Computed values

Compound; System; Functional; Remark; O 1s binding energy relative to the average for oxygen in the defect-free film [eV]
amorphous InGaZnO4 of low density (5.24 g/cm³); "O atom (neighbours Zn at 1.98 Å (which has 4 O), Zn at 2.00 Å (5 O), In at 2.07 Å (5 O), In at 2.29 Å (4 O); 2.69 Å from the defect) at interstitial H (charge -1; as H on metal; nearest metals In at 1.8 Å, In at 2.9 Å, Zn at 3.3 Å, In at 3.4 Å and Zn at 3.5 Å)"; HSE06 ΔSCF on r2SCAN geometries; "not checked against measurements; a learned potential made the glass; usually not the lowest form at this charge; without the cell's charged background, about 0.2 eV higher per unit of positive charge"; -0.51